Q: What does r2SCAN give for Zn2(BO3)(OH) [#4] (remark: signs depend on the cell's orientation)?
A: The piezoelectric stress constant (e34) is 0.12 C/m2 and the piezoelectric stress constant (e36) is 0.12 C/m2.